Simulation summary

Calculations on interstitial H next to interstitial H in C (Fd-3m) (charge 0, C3v symmetry) with RPBE at r²SCAN's lattice yield a 2nd-shortest H-C bond distance at the defect site of 1.027 Å and a d_min(H–C) at the defect of 1.024 Å.